Simulation summary

With transition-state theory on r2SCAN+rVV10 (no better than guessing on published processes), we obtain for the initial uptake of bis(ethylcyclopentadienyl)ruthenium after the inhibitor acetylacetone (enol) (100 Pa; a layer with a one-molecule gap in each cell wherever it stays) on Ru(0001) (bare) versus SiOCH, represented by methylated amorphous SiO2 with 2.8 Si–CH3 and 1.4 OH per nm² (p_precursor = 10 Pa) (remark: this method missed its lab check on sticking probabilities; first steps on ideal surfaces, not a film's selectivity; one patch of a glass that a learned potential made; the limits are for a further step that takes 1 s or no time; the slab may have a lower form; this approach missed its lab check on selectivity; uptake on Ru(0001) may be too high; uptake on SiOCH may be too high) a lower limit of log10 of the uptake rate on Ru(0001) over that on SiOCH (150 °C) of 18.8 and a upper limit of log10 of the uptake rate on Ru(0001) over that on SiOCH (150 °C) of 22.8.